Task: estimate the DFT-r2SCAN result for TaGeSi (C2/c, monoclinic).
Answer: mean distance from the Ta site to its 10 nearest neighbours 2.772 Å